tetragonal Ti₃TaMn₂ (space group P4/mmm) was studied in r2SCAN, where its modulus of rigidity (G) equals 48.0 GPa, its tensile modulus equals 128 GPa, its Poisson's ratio equals 0.33, its density ρ equals 8.15 g/cm^3, its hydrostatic bulk modulus equals 126 GPa and its AU equals 0.38.
Within r2SCAN, Sc3AuGa3 (space group Imm2) is found to have a modulus of rigidity (G) of 51.3 GPa, a tensile modulus of 129 GPa, a Poisson's ratio of 0.26, a density ρ of 6.76 g/cm^3, a hydrostatic bulk modulus of 86.2 GPa and an AU of 0.88.